Calculated properties

formula & space group & case & functional & result \\
\hline
RbK2NaCl4 & P2/m, monoclinic & - & HSE12s & calculated direct band gap 6.300 eV \\
In$_{2}$Al$_{2}$PSb$_{2}$As & #5 & using the Ga$_{2}$Al$_{2}$PSb$_{2}$As cell parameters & hybrid DFT (HSE06) & frequency of the lowest Γ-point optical mode (negative values denote imaginary frequencies) 49.70 cm-1 \\